Simulation summary

formula & space group & theory & result \\
\hline
ZnSe2 & P-421m & r²SCAN+rVV10 & density 5.14 g/cm³; energy above competing phases 100 meV/atom; cohesive energy 2.81 eV/atom \\
Fe$_3$Zn$_4$ & P6$_3$/m, no. 176 & r²SCAN & density 7.96 g/cm³; energy above competing phases 33 meV/atom; cohesive energy 2.83 eV/atom; states at Fermi level 0.35 per eV per atom \\
Zr3CuN & Cmcm & r²SCAN & density 7.04 g/cm³; cohesive energy 6.10 eV/atom; states at Fermi level 0.663 per eV per atom \\
In$_2$Te$_2$S & Imm2, no. 44 & r²SCAN+rVV10 & density 5.25 g/cm³; energy above competing phases 45 meV/atom; cohesive energy 3.17 eV/atom \\